{"formula": "wurtzite GaN", "sg": "P63mc", "case": "As on N's site next to Mn on Ga's site, charge +1, spin 3/2, about Cs symmetry, nucleus: Ga with 4 N at 1.93 to 1.95 Å, 3.29 Å from the atom with the most spin, mean of 2 alike", "xc": "DD-PBE0 on HSE06 geometries", "remark": "the isotropic part lacks core polarization", "isotropic hyperfine parameter a(⁶⁹Ga) [MHz]": 21.7, "axial hyperfine coupling constant b of ⁶⁹Ga (with A∥ = a + 2b) [MHz]": 1.63}